First-principles data

Sc2LiAgS4 (scandium lithium silver sulfide) (Ima2, orthorhombic) by hybrid DFT (HSE06) -> mean atomic volume 18.8 A^3/atom